C5H3Ag2N3O5 (space group P21/c) by r2SCAN+rVV10 shifted to the HSE06 gap => refractive index at 589 nm for light polarized at 45° to a 1.81, b-axis refractive index at 589 nm 1.94, refractive index n for 589 nm light polarised at 41° to the c axis 2.10
La₂MnZnAs₂O₂ (space group P-4m2) by r2SCAN shifted to the HSE06 gap => real part of the refractive index at 589 nm with the electric field perpendicular to c 3.67, index of refraction along c at a wavelength of 589 nm 3.19
AlAsS₄ (space group I-4) by r2SCAN+rVV10 shifted to the HSE06 gap => real part of the refractive index at 589 nm with the electric field perpendicular to c 2.47, index of refraction along c at a wavelength of 589 nm 2.41
AgCu(NH₃)₄(SCN)₃ (space group C2/m) by r2SCAN+rVV10 shifted to the HSE06 gap => b-axis refractive index at 589 nm 1.72, refractive index n for 589 nm light polarised at 18° to the c axis 1.78, refractive index at 589 nm for light polarized at 36° to a 2.01
La₃CoGa₂O₉ (space group P-3m1) by r2SCAN+U shifted to the HSE06 gap => real part of the refractive index at 589 nm with the electric field perpendicular to c 2.22, index of refraction along c at a wavelength of 589 nm 2.23
Tl2Cr2TeSe6 (space group C2/m) by r2SCAN+rVV10 shifted to the HSE06 gap => refractive index at 589 nm nearly normal to the ab plane 3.85, refractive index at 589 nm for light polarized at 4° to a 4.32, b-axis refractive index at 589 nm 4.79
Na2Rh2GeS6 (space group C2/m) by r2SCAN shifted to the HSE06 gap => index of refraction at 589 nm for light polarized perpendicular to the ab-plane 2.67, b-axis refractive index at 589 nm 3.35, refractive index n along [100] at λ = 589 nm 3.40
Rb₂NaMgCl₅ (space group Cmc2₁) by r2SCAN+rVV10 shifted to the HSE06 gap => refractive index n along [100] at λ = 589 nm 1.62, b-axis refractive index at 589 nm 1.63, index of refraction along c at a wavelength of 589 nm 1.62
K3CrPu2S6 (space group C2/m) by r2SCAN shifted to the HSE06 gap => index of refraction at 589 nm for light polarized perpendicular to the ab-plane 2.25, refractive index n along [100] at λ = 589 nm 2.41, b-axis refractive index at 589 nm 3.63
CdSeO₄·H₂O (space group P2₁/c) by r2SCAN shifted to the HSE06 gap => refractive index n for 589 nm light polarised at 9° to the c axis 1.71, b-axis refractive index at 589 nm 1.74, principal refractive index at 589 nm (axis close to the bc-plane normal) 1.78
ZnInAlTe₂Se₂ (space group P1) by r2SCAN+rVV10 shifted to the HSE06 gap => refractive index n for 589 nm light polarised at 53° to the c axis 2.97, refractive index at 589 nm for light polarized at 19° to a 3.02, real part of the refractive index at 589 nm with the electric field 34° off the b axis 3.17
AgBrCl₂ (space group R-3m) by r2SCAN+rVV10 shifted to the HSE06 gap => real part of the refractive index at 589 nm with the electric field perpendicular to c 1.89, index of refraction along c at a wavelength of 589 nm 3.39
CsKI₂ (space group R-3m) by r2SCAN+rVV10 shifted to the HSE06 gap => real part of the refractive index at 589 nm with the electric field perpendicular to c 1.75, index of refraction along c at a wavelength of 589 nm 1.76
BaGaB₄O₈(OH)·H₂O (space group P-1) by r2SCAN shifted to the HSE06 gap => refractive index n for 589 nm light polarised at 41° to the c axis 1.58, refractive index at 589 nm for light polarized at 23° to a 1.60, real part of the refractive index at 589 nm with the electric field 35° off the b axis 1.65
V(PO4)(OH) (space group C2/c) by r2SCAN+U shifted to the HSE06 gap => refractive index at 589 nm for light polarized at 57° to a 1.99, b-axis refractive index at 589 nm 2.03, refractive index n for 589 nm light polarised at 28° to the c axis 2.15
AlPO₄·2H₂O (space group P2₁/c) by r2SCAN shifted to the HSE06 gap => index of refraction at 589 nm for light polarized perpendicular to the ab-plane 1.54, b-axis refractive index at 589 nm 1.56, refractive index n along [100] at λ = 589 nm 1.58 [observed: refractive index 1.558 (metavariscite, single crystal, at 589 nm, middle principal value)]
MnPuCl₆ (space group C2/m) by r2SCAN+U+rVV10 shifted to the HSE06 gap => b-axis refractive index at 589 nm 1.92, refractive index at 589 nm for light polarized at 54° to a 2.06, refractive index n for 589 nm light polarised at 36° to the c axis 2.74
CsNaPaS3 (space group P21/m) by r2SCAN+rVV10 shifted to the HSE06 gap => refractive index at 589 nm for light polarized at 29° to a 2.04, refractive index n for 589 nm light polarised at 43° to the c axis 2.24, b-axis refractive index at 589 nm 2.35
CoSb₂S₂O₄F₁₂ (space group P-1) by r2SCAN+U+rVV10 shifted to the HSE06 gap => refractive index n for 589 nm light polarised at 44° to the c axis 1.51, real part of the refractive index at 589 nm with the electric field 43° off the b axis 1.54, refractive index at 589 nm for light polarized at 47° to a 1.66
Pb7Br2F12 (space group P-6) by r2SCAN shifted to the HSE06 gap + SOC => real part of the refractive index at 589 nm with the electric field perpendicular to c 2.06, index of refraction along c at a wavelength of 589 nm 2.10
La2CuFeO6 (space group C2/m) by r2SCAN+U shifted to the HSE06 gap => refractive index at 589 nm for light polarized at 18° to a 3.93, refractive index n for 589 nm light polarised at 18° to the c axis 4.13, b-axis refractive index at 589 nm 4.75
SrCa₃N₂I₂ (space group P3m1) by r2SCAN shifted to the HSE06 gap => real part of the refractive index at 589 nm with the electric field perpendicular to c 2.32, index of refraction along c at a wavelength of 589 nm 2.39
Fr₄KP₄ (space group Cm) by r2SCAN+rVV10 shifted to the HSE06 gap => refractive index n for 589 nm light polarised at 16° to the c axis 2.44, real part of the refractive index at 589 nm with the electric field 14° off the b axis 2.45, principal refractive index at 589 nm (axis close to the bc-plane normal) 2.86
CsNa2Hg2F7 (space group I4/mmm) by r2SCAN shifted to the HSE06 gap => real part of the refractive index at 589 nm with the electric field perpendicular to c 1.63, index of refraction along c at a wavelength of 589 nm 1.61
CsCuTcBr₆ (space group P312) by r2SCAN+rVV10 shifted to the HSE06 gap => real part of the refractive index at 589 nm with the electric field perpendicular to c 1.60, index of refraction along c at a wavelength of 589 nm 2.02
Tc(SO4)2 (space group C2/c) by r2SCAN+rVV10 shifted to the HSE06 gap => principal refractive index at 589 nm (axis close to the bc-plane normal) 1.71, b-axis refractive index at 589 nm 1.85, refractive index n for 589 nm light polarised at 6° to the c axis 2.00
K3Tl5Br8 (space group R-3m) by r2SCAN shifted to the HSE06 gap + SOC => real part of the refractive index at 589 nm with the electric field perpendicular to c 2.10, index of refraction along c at a wavelength of 589 nm 2.11
K₂SeBr₆ (space group P4/mnc) by r2SCAN+rVV10 shifted to the HSE06 gap => real part of the refractive index at 589 nm with the electric field perpendicular to c 2.64, index of refraction along c at a wavelength of 589 nm 2.59
KPrS₂ (space group R-3m) by r2SCAN+rVV10 shifted to the HSE06 gap => real part of the refractive index at 589 nm with the electric field perpendicular to c 2.33, index of refraction along c at a wavelength of 589 nm 2.18
Zn₃Ga₂(SeO₃)₆ (space group P2₁/c) by r2SCAN shifted to the HSE06 gap => refractive index n for 589 nm light polarised at 38° to the c axis 1.85, b-axis refractive index at 589 nm 1.90, refractive index at 589 nm for light polarized at 32° to a 1.94
BaPb2Br6 (space group P-31m) by r2SCAN+rVV10 shifted to the HSE06 gap => real part of the refractive index at 589 nm with the electric field perpendicular to c 2.08, index of refraction along c at a wavelength of 589 nm 2.05
NaGdF₄ (space group I4₁/amd) by r2SCAN shifted to the HSE06 gap => real part of the refractive index at 589 nm with the electric field perpendicular to c 1.47, index of refraction along c at a wavelength of 589 nm 1.48 [observed: NaGdF4 (hexagonal, P-6): refractive index 1.483 (in the basal plane), refractive index 1.507 (along c)]